Simulation summary

ZrNbV4Ir2 (space group Pm) by PBEsol → mean atomic volume 14.8 Å³/atom
V4C2PS (space group P-6m2) by PBEsol+DMFT → max. long-lived d moment (PM state) 0.180 μB, highest instantaneous on-site magnetic moment of the d electrons 1.796 μB, mass enhancement factor 1.226
Pb5CdSe3Te3 (space group Pmm2), neutral Te monovacancy (site 3 of 3), 24-atom host supercell, chemical potentials taken from the elemental phases by HSE06 (remark: doubtful: it includes the strain energy of another functional's geometry) → energy of formation 2.37 eV
silver(I) tellurite (001) surface (space group P21/c), 7.2 Å thick by HSE12s → calculated energy band gap 3.05 eV